* amorphous SiO2 with 4.1 Si-CH3 per nm², C atom (bonded to 3 H and Al; one of 2 alike) of intact adsorbed AlMe2(OiPr), coverage 0.69 per nm²: r2SCAN ΔSCF on r2SCAN+rVV10 geometries (remark: its lab check passed, but had no case like this; one small patch, and a learned potential made the glass) binding energy Eb of the carbon 1s level with respect to the vacuum level of the surface without adsorbates (calibrated to one measured line) 288.02 eV